Calculated properties

monoclinic C$_{6}$H$_{8}$N$_{2}$O$_{2}$ (P2$_{1}$/c), (001) biaxial strain, ε$_{∥}$ = +2.4%, ε$_{⊥}$ = 0; rVV10; hole mass (harmonic mean over directions) 3.160 m_e; energy relative to the unstrained cell 1.092 meV/atom; mean in-plane stress, positive in tension 0.751 GPa
triclinic CaMgMo$_{2}$N$_{6}$ (P1), (010) in-plane biaxial strain of -2%; vdW-DF (remark: doubtful: the gap is so narrow that the bands may be inverted); hole mass (harmonic mean over directions) 1.061 m_e
rhombohedral CaAgTeBr (R-3m), lattice parameters set to CaAgTeI values; LDA; hole mass (harmonic mean over directions) 0.521 m_e
monoclinic SrPbSCl$_{2}$ (P2/m), lattice parameters set to SrCaSCl$_{2}$ values; rev-vdW-DF2; hole mass (harmonic mean over directions) 1.747 m_e
orthorhombic HfGeO$_{4}$ (Pmmn); r²SCAN; hole mass (harmonic mean over directions) 1.365 m_e
trigonal ULa$_{2}$O$_{6}$ (P-3m1); MS0; hole mass (harmonic mean over directions) 1.784 m_e
monoclinic L-histidine (C$_{6}$H$_{9}$N$_{3}$O$_{2}$); optB88-vdW; hole mass (harmonic mean over directions) 3.334 m_e
monoclinic ScMnCl$_{5}$ (C2/c); r²SCAN; hole mass (harmonic mean over directions) 1.900 m_e; largest spin moment on one atom 4.424 μB